Relaxed structures from a DFT study of a free-standing 2.38 nm thick (0001) film of Co (P63/mmc); 12 atomic layers

They can include metastable forms, forms that only their symmetry keeps from distorting, and reference structures, such as a clean host or a free molecule. Many lattices were held, and may come from another functional.

A film (12 Co atoms, net moment 19.1 μB), relaxed in PBEsol:
12
Lattice="2.454 0 0 1.227 2.1252 0 0 0 36.8" pbc="T T F"
Co 2.454 1.417 7.533
Co 1.227 0.708 9.458
Co 2.454 1.417 11.471
Co 1.227 0.708 13.44
Co 2.454 1.417 15.427
Co 1.227 0.708 17.408
Co 2.454 1.417 19.392
Co 1.227 0.708 21.373
Co 2.454 1.417 23.36
Co 1.227 0.708 25.329
Co 2.454 1.417 27.342
Co 1.227 0.708 29.267
